Computed values

rMS-RPBEl gives SnPb7S2Se2Te4 [I4mm] (remark: doubtful: it includes the strain energy of another functional's geometry) a formation energy referenced to the P4mm phases of Pb4SSeTe2 and Sn4SSeTe2 of -2.741 meV per atom.